Simulation summary

HfTiO2S2 in Cmmm, at 4 GPa by DFT-PBEsol => lattice constant a 6.624 Å, lattice constant b 8.582 Å, lattice constant c 3.121 Å, density 6.036 g/cm³, mean distance to the nearest neighbour 2.138 Å, shortest distance from O to its first shell of neighbours 1.980 Å
Hf2N5Ti2V in I4/mmm, tetragonal by DFT-PBEsol => lattice constant a 3.062 Å, lattice constant c 21.54 Å, density 9.435 g/cm³, mean distance to the nearest neighbour 2.074 Å, shortest distance from Hf to its first shell of neighbours 2.152 Å, longest distance from Hf to its first shell of neighbours 2.317 Å
AuCl4In in C2/m, monoclinic, at a pressure of 0.5 GPa by PBE+D3(BJ) => lattice constant a 11.51 Å, lattice constant b 3.790 Å, lattice constant c 6.955 Å, density 5.046 g/cm³, mean distance to the nearest neighbour 2.561 Å, shortest distance from Au to its first shell of neighbours 2.673 Å
NiCdO4 in Imma, at 3 GPa by DFT-PBEsol => lattice constant a 5.148 Å, lattice constant b 6.489 Å, lattice constant c 9.624 Å, density 4.857 g/cm³, mean distance to the nearest neighbour 1.738 Å, shortest distance from Ni to its first shell of neighbours 1.832 Å